DFT results

Pd3S4 (Fd-3m), Se on the S site (Se_{S}), on 1 of 32 sublattice sites
functional: r2SCAN meta-GGA
ΔE_sub: 0.1 eV

Cd5MgSe2Te4 (P3m1), As on the Te site (As_{Te}) (site 3 of 4), on 1 of 12 sublattice sites
functional: HSE06 hybrid DFT
ΔE_sub: 2.2 eV

orthorhombic BeN2Si (Pna21), vanadium on the Si site, on 1 of 8 sublattice sites
functional: HSE06 hybrid DFT
ΔE_sub: 1.7 eV

CaSc2O4 (Cmcm), Y substituting for Ca, 1 in 6
functional: r2SCAN meta-GGA
ΔE_sub: -0.3 eV